DFT results

* Sr$_2$TeSe in R3m: r²SCAN+rVV10 formation energy -2.12 eV/atom
* YRh$_4$Si$_2$ in Pnma: r2SCAN formation energy -1.00 eV/atom
* CaMgGe2S6 in C2/c: r2SCAN formation energy -1.00 eV/atom
* Sn$_3$TeSe$_3$ in P2$_1$/m: r²SCAN+rVV10 formation energy -0.33 eV/atom
* Ca2ZnMnO5 in Cmc21: r²SCAN+U formation energy -2.46 eV/atom
* Ta$_4$MoSe$_{10}$ in R3m: r²SCAN+rVV10 formation energy -0.89 eV/atom
* HfCuGa in P$\bar{6}$m2: r2SCAN formation energy -0.45 eV/atom
* Y$_6$IrAs$_2$ in P$\bar{6}$2m: r²SCAN+rVV10 formation energy -0.98 eV/atom